## gaseous Sn(NMe2)3, name: tris(dimethylamido)tin
ωB97X-D3(BJ) results
center–ligand internuclear distance R(Sn–N): 2.043 Å
N–Sn–N interatomic angle: 103 degrees